Computed values

Compound; Symmetry; Case; Method; Remark; Result
fluorinated β-phase Ga₂O₃(010) with 11.6 F per square nanometre; -; reaction Ga(CF3COO)2* + F* + CF3COOH(g) → Ga(CF3COO)3* + HF(g) at a top Ga atom (originally bonded to 3 F and 2 O), 1.37 nm² cell; RPBE//r2SCAN+rVV10; "not checked against measurements; a state may be metastable; the surface is metastable, as it has a lower form"; ligand-uptake reaction energy 1.16 eV
amorphous In-Ga-Zn oxide (In:Ga:Zn = 1:4:1); -; 102 O atoms, defect-free, quenched sample 7; LAK on r2SCAN geometries; "such values missed their lab check; a learned potential made the glass"; "¹⁷O C_Q magnitude averaged over all sites 4.04 MHz; site-averaged magnitude of the ¹⁷O NMR quadrupolar coupling C_Q (3 sites with 2 metal atoms in the first coordination shell) 5.29 MHz; site-averaged magnitude of the ¹⁷O NMR quadrupolar coupling C_Q (67 sites with 3 metal atoms in the first coordination shell) 4.73 MHz; site-averaged magnitude of the ¹⁷O NMR quadrupolar coupling C_Q (32 sites with 4 metal atoms in the first coordination shell) 2.48 MHz"
ligand-exchange pathway from WH₂Cl₄ + BH₃ to WH₃Cl₃ + BH₂Cl in the gas phase; -; -; ωB97X-D3(BJ); -; "length of the newly formed W–H bond in the first product 1.66 Å; Mayer bond index for the W-H bond formed in the first product 0.89; net atomic charge of W in the first product by Hirshfeld partitioning 0.44 e"
W thermal ALD process WO₂Cl₂/CH₃CH₂I/H₂ on W(110); -; doses: 10 Pa for 2 s then 100 Pa for 10 s then 100 Pa for 10 s, with 5 s purges; a mean-field microkinetic model on r2SCAN+rVV10//rev-vdW-DF2 (worse than guessing on published processes); "this model missed its lab check; saturation is unsure, as dense layers rebuild the surface; no growth of W, with solid WO2 favoured; that may be false, as this functional puts deposition too far uphill"; net W gain per ALD cycle at a substrate temperature of 300 °C 0.00 atoms/nm²
bond scission in adsorbed CH₃C(CH₃)N yielding CH₃C(CH₂)N* + H* on the Ni/Si termination of NiSi(010) (Miller indices for b < a < c); -; -; RPBE//rev-vdW-DF2; not checked against measurements; reaction energy for separately adsorbed reactants and products 0.20 eV
Al₆Re; Cmcm; oxygen-vacancy pair (Oᵢ–Va_Al), vacancy on the 8f Al site; PBEsol + defect scattering theory; "not checked against measurements; only the initial slope, as a whole at.% may add far less; only metastable, as the same atoms are lower as a pair"; Δρ_0,avg/c in the dilute limit 65.7 μΩ cm per at.%
SnO₂ glass; -; reaction Sn-O + H2 → Sn-H + H-O of one molecule with one Sn-O bond, at one 2.05 Å bond picked for a low transition state, with the attacked Sn bonded to 5 O, and the leaving O to 3 Sn at angles of 102° and 131° to the bond; rev-vdW-DF2 on r2SCAN+rVV10 geometries; "the same calculation in r2SCAN+rVV10 missed its lab check on reaction energies; a learned potential made the glass; other bonds change too; the search is unsure in glasses with a metal; reducing the cations instead may be far more favourable; the attacked bond doesn't fully break"; overall reaction energy from the free gas molecule and guest-free glass to the product (negative if downhill) -0.26 eV
amorphous InZnO_x (In/Zn = 1/5); -; "O vacancy with one H 2.7 Å away (charge 0; as H on metal; the missing O was bonded to 1 In and 2 Zn; the metals nearest to the vacant site are In at 1.7 Å, Zn at 2.2 Å, Zn at 2.5 Å, Zn at 2.6 Å and Zn at 3.1 Å)"; hybrid DFT (HSE06); "not checked against measurements; a learned potential made the glass"; excess energy over the mean of the next higher and next lower charge states (positive means never the ground state) 0.40 eV